compound  symmetry  case  theory  result
fcc La  #225  -  WC  DOS near E_F (about ±0.2 eV) 1.786 states/eV per atom; average Fermi velocity 4.509 10⁵ m/s
V2Te3  R-3  on the lattice of Cr2Te3  LDA  DOS near E_F (about ±0.2 eV) 1.038 states/eV per atom; spin polarization around the Fermi energy 69.24 %; maximum spin magnetic moment on a single atom 1.919 μB
MnP-type FeP  Pnma  +3% biaxial strain in the (010) plane, other dimensions held  GGA-PBEsol  theoretical E_g 0.00 eV
VTiCN  #123  -  PET-OMAD-S (machine-learned potential)  VRH shear modulus G 164.8 GPa; VRH Young's modulus 411.4 GPa; elastic tensor component C11 471.2 GPa; elastic tensor component C12 201.3 GPa; elastic tensor component C13 120.9 GPa; elastic tensor component C33 621.6 GPa